Simulation summary

Within PBEsol at r2SCAN's lattice, the O–Si complex (O_As–Si_Ga) in ZB gallium arsenide (charge +2, Cs symmetry, local vibrational mode: the highest of 4, shared by the defect's O and Si) is found to have a harmonic frequency calculated in the 64-atom host supercell with one k-point of 827 cm-1. The Ca–Si complex (Ca_Ga–Si_Ga) in monoclinic gallium oxide (charge 0, at a 6-fold site of Ga and a 4-fold site of Ga, C1 symmetry, local vibrational mode: the highest of 4, mainly a stretch of O-Si) was studied in RPBE at r2SCAN's lattice (remark: its lab check passed, but had no case like this), where its ν_harm equals 967 cm-1. The band of the torsion of NH2 bonded to Si (mixed with the wag of NH2 bonded to Si; one mode per cell) at the reacting site after the step N-H* + HfCl4 → N-HfCl3* + HCl on NH2/NH-terminated amorphous Si3N4 (4.3 NH2/nm², 4.3 NH/nm²) (in-plane cell area of 1.2 nm²) was studied in r2SCAN+rVV10 (remark: such values missed their lab check in r2SCAN+rVV10; one small patch, and a learned potential made the glass; the product may have lower forms; less sure, as it couples to atoms that were held), where its ν̃_harm equals 724 cm-1 and its harmonic frequency with H replaced by D equals 521 cm-1. Within r2SCAN meta-GGA, a N interstitial in w-aluminum nitride (charge -3, Cs symmetry, local vibrational mode: the only one found about its light atoms, mainly a stretch of Al-N) is found to have a ν_harm of 971 cm-1 and a harmonic wavenumber after ¹⁴N → ¹⁵N isotopic substitution at the defect N atom of 963 cm-1. The band of the antisymmetric Si-Cl stretch of Cl bonded to Si (2 modes per cell) at the reacting site after the step SiHCl3(g) → SiCl3* + H* (at the two atoms of one dimer (bare Si and bare Ge)) on clean Si(001)-2×1 (2.4 nm² cell) was studied in r2SCAN+rVV10 (remark: the product may have lower forms), where its harmonic freq. (intensity-weighted avg.) equals 568 cm-1 and its harmonic frequency with H replaced by D equals 568 cm-1. The band of the bend of OH bonded to Si (the higher in wavenumber of 2 such; one mode per cell) at the reacting site before the step O-Ru(C5H5)* + H2O → O-Ru(OH)* + CpH (earlier: RuCp2 binds at O-H and loses Cp as CpH) on (101) surface of α-cristobalite SiO2 with 4.9 Q³ silanols/nm² (in-plane cell area of 1.6 nm²) was studied in rev-vdW-DF2 (remark: such values missed their lab check in r2SCAN+rVV10), where its ν̃_harm equals 1037 cm-1. F on O's site next to Si on La's site in hexagonal La2O3 (P-3m1) (charge 0, at a 4-fold site of O, C1 but nearly Cs symmetry, local vibrational mode: the 2nd highest of 2) was studied in RPBE at r2SCAN's lattice (remark: its lab check passed, but had no case like this), where its ν_harm equals 631 cm-1. Within DFT (PBEsol), the band of the antisymmetric Ti-O stretch of OH bonded to three Ti (8 modes per cell) on TiN(111) with a full next-N-site layer of O, one in three of them bearing H (in-plane cell area of 0.9 nm²) (remark: such values missed their lab check in r2SCAN+rVV10; an idealized termination) is found to have a harmonic freq. (intensity-weighted avg.) of 343 cm-1. The band of the Hf-O stretch of O bonded to Hf and Si (mixed with the Si-O stretch of O bonded to Hf and Si; motion of the slab's own bonds; one mode per cell) at the reacting site after the step O-H* + HfCl4 → O-HfCl3* + HCl on Si0.5Ge0.5(100), with OH on each dimer's Si and H on its Ge, on alternate sides of the row (1.2 nm² cell) was studied in rev-vdW-DF2 (remark: one random arrangement of the alloy; the product may have lower forms), where its ν̃_harm equals 440 cm-1. Within HSE06-D3(BJ), the band of the rock of CH3 bonded to N (the 2nd highest in wavenumber of 3 such; one mode per cell) at the reacting site after the step SiMe3(NMe2) → SiMe3* + NMe2* on pristine MgO(100) (in-plane cell area of 1.4 nm²) (remark: such values missed their lab check in r2SCAN+rVV10; the product may have lower forms) is found to have a ν̃_harm of 1141 cm-1. The band of the antisymmetric Ga-N stretch of N bonded to three Ga and Hf (mixed with the symmetric Hf-N stretch of N bonded to three Ga and Hf; the highest in wavenumber of 3 such; one mode per cell) at the reacting site after the step Hf(NMe2)4 → Hf(NMe2)3* + NMe2* on bare GaN(10-10) (1.0 nm² cell) was studied in rev-vdW-DF2 (remark: the product may have lower forms), where its ν̃_harm equals 721 cm-1. The band of the antisymmetric C-H stretch of CH3 bonded to Si (3 modes per cell) at the reacting site after the step SiMe2(NMe2)2 → SiMe2(NMe2)* + NMe2* on bare monoclinic HfO2 (-111) slab (in-plane cell area of 1.3 nm²) was studied in DFT (PBEsol) (remark: such values missed their lab check in r2SCAN+rVV10; the product may have lower forms), where its harmonic freq. (intensity-weighted avg.) equals 3044 cm-1. Within rev-vdW-DF2, the band of the bend of NH bonded to two Mo and N (the lower in wavenumber of 2 such; one mode per cell) at the reacting site after the step N2H4 → NHNH2* + H* (N2H4 dissociates at a bond to H) on bare Mo(110) (1.1 nm² cell) (remark: such values missed their lab check in r2SCAN+rVV10; the product may have lower forms) is found to have a ν̃_harm of 678 cm-1. The band of the symmetric B-Cl stretch of Cl bonded to B and Ru (mixed with the Ru-B stretch of B bonded to two Cl and three Ru; one mode per cell) at the reacting site after the step BCl3 → BCl2* + Cl* on bare (0001)-oriented Ru (in-plane cell area of 1.0 nm²) was studied in r2SCAN+rVV10 (remark: such values missed their lab check in r2SCAN+rVV10; the product may have lower forms), where its ν̃_harm equals 306 cm-1. Within RPBE at r2SCAN's lattice, Ge on Y's site next to N on O's site in cubic Y2O3 (Ia-3) (charge +3, C1 symmetry, local vibrational mode: the highest of 2, mainly a stretch of O-N) (remark: its lab check passed, but had no case like this) is found to have a ν_harm of 1062 cm-1. Within rev-vdW-DF2, the band of the bend of OH bonded to Si (the higher in wavenumber of 2 such; one mode per cell) at the reacting site after the step O-H* + SiMe3(NMe2) → O-SiMe3* + HNMe2 on 4H-SiC(0001), with one OH on each top Si atom (1.0 nm² cell) (remark: an idealized termination; the product may have lower forms) is found to have a ν̃_harm of 958 cm-1. Within PBEsol at r2SCAN's lattice, Be on Ga's site next to Si on In's site in CuAu-I ordered InGaAs2 (P-4m2) (In and Ga in alternate (001) planes (the real alloy is mostly random), charge 0, C1 symmetry, local vibrational mode: the highest of 6) is found to have a harmonic frequency calculated in the 64-atom host supercell with one k-point of 471 cm-1. Within DFT (PBEsol), the band of the symmetric N-C stretch of CH3 bonded to N (3 modes per cell) at the reacting site after the step Ge-H* + Hf(NMe2)4 → Ge-Hf(NMe2)3* + HNMe2 on H/Ge(100)-(2×1) at 1 ML coverage (one H on each dimerized Ge) (in-plane cell area of 1.3 nm²) (remark: the product may have lower forms) is found to have a harmonic freq. (intensity-weighted avg.) of 951 cm-1. Within PBEsol at r2SCAN's lattice, the Ga–N complex (Ga_In–N_O) in bixbyite indium oxide (charge +2, C1 symmetry, local vibrational mode: the highest of 2, mainly a stretch of O-N) (remark: its lab check passed, but had no case like this) is found to have a ν_harm of 1084 cm-1. The band of the Al-O stretch of OH bonded to two Al and Ru (one mode per cell) at the reacting site after the step O-H* + RuCp2 → O-Ru(C5H5)* + CpH on hydroxylated α-Al2O3(0001) with a bridging OH density of 15.3 nm⁻² (in-plane cell area of 1.4 nm²) was studied in r2SCAN+rVV10 (remark: such values missed their lab check in r2SCAN+rVV10; the product may have lower forms; less sure, as it couples to atoms that were held), where its ν̃_harm equals 664 cm-1 and its harmonic frequency with H replaced by D equals 660 cm-1. The band of the Al-Cl stretch of Cl bonded to Al (one mode per cell) at the reacting site before the step MoCl4* → MoCl3* + Cl* (earlier: MoCl5 dissociates at its bond to Cl) on bare (111)-oriented Al (in-plane cell area of 1.1 nm²) was studied in r2SCAN+rVV10 (remark: such values missed their lab check in r2SCAN+rVV10), where its ν̃_harm equals 436 cm-1. The band of the skeletal bend at CH bonded to two C and Ir (the 3rd highest in wavenumber of 4 such; one mode per cell) at the reacting site after the step RuCp2 → Ru(C5H5)* + C5H5* on Ir(111), with a quarter layer of O in fcc hollows (2×2) (1.0 nm² cell) was studied in rev-vdW-DF2 (remark: such values missed their lab check in r2SCAN+rVV10; the product may have lower forms), where its ν̃_harm equals 587 cm-1. The band of the bend of OH bonded to Al and Zn (the lower in wavenumber of 2 such; one mode per cell) at the reacting site after the step O-AlCl2* + H2O → O-AlCl(OH)* + HCl (earlier: AlCl3 monomer binds at O-H and loses Cl as HCl) on amorphous InGaZnO4 slab bearing 6.9 OH per square nanometer of surface (in-plane cell area of 1.2 nm²) was studied in r2SCAN+rVV10 (remark: such values missed their lab check in r2SCAN+rVV10; one small patch, and a learned potential made the glass; noisy force constants; the product may have lower forms), where its ν̃_harm equals 488 cm-1. Within r2SCAN+rVV10, the band of the bend of OH bonded to Hf and two Zr (the lower in wavenumber of 2 such; one mode per cell) at the reacting site before the step O-H* + O-HfCl3* → (O)2HfCl2* + HCl (earlier: HfCl4 binds at O-H and loses Cl as HCl) on hydroxylated monoclinic ZrO2(-111), with 4.5 bridging OH per nm² (1.3 nm² cell) (remark: such values missed their lab check in r2SCAN+rVV10) is found to have a ν̃_harm of 651 cm-1 and a harmonic frequency with H replaced by D of 495 cm-1.